Computed values

DFT (LDA) run on ScMnRhPt (F-43m, cubic) finished: net magnetic moment = 1.14 μB per atom
SCAN+rVV10 run on MgVO3 (Cmcm, orthorhombic), -2% uniaxial strain along [001] finished: net magnetic moment = 0.20 μB per atom